First-principles data

Crystal; Symmetry; Case; Theory; Result
Cu2VS4; P-42m, no. 111; -; DFT-PBEsol; density of states within about 0.2 eV of the Fermi level 0.768 states/eV per atom
titanium ditelluride; I4/mmm, no. 139; -; DFT-HSE06; "density of states within about 0.2 eV of the Fermi level 0.340 states/eV per atom; spin polarisation near the Fermi level 67.19 %; largest spin moment on one atom 1.506 μB"
Si3Sn; I4/mmm, no. 139; -; r2SCAN+rVV10; "density of states within about 0.2 eV of the Fermi level 0.476 states/eV per atom; mean Fermi velocity 14.29 10⁵ m/s"
Ru5Ni; P-6m2, no. 187; at 10 GPa; DFT-r2SCAN; density of states within about 0.2 eV of the Fermi level 0.883 states/eV per atom